Simulation summary

The band of the twist of CH2 bonded to two C (one mode per cell) at the reacting site after the step O-H* + Si(nPr)Cl3 → O-Si(nPr)Cl2* + HCl on amorphous SiO2 with 4.1 OH/nm² (cell area 1.5 nm²) was studied in GGA-PBEsol (remark: not checked against measurements; one small patch, and a learned potential made the glass; the product may have lower forms; rough, from few k-points), where its infrared intensity (per cell, summed over both in-plane directions) equals 0.1 km/mol.

The band of the Ge-Si stretch of SiH2 bonded to Cl and Ge (one mode per cell) at the reacting site after the step SiH2Cl2(g) → SiH2Cl* + Cl* (at neighbouring atoms of two dimers in one row (bare Ge and bare Ge)) on Si(001)-(2×1):H surface (termination intact outside the sites involved) (cell area 2.4 nm²) was studied in r2SCAN+rVV10 (remark: not checked against measurements; this method's intensities are noisy on Si and Ge, and weak ones by twofold or more; the product may have lower forms), where its infrared intensity (per cell, field normal to the surface) equals 0.0 km/mol.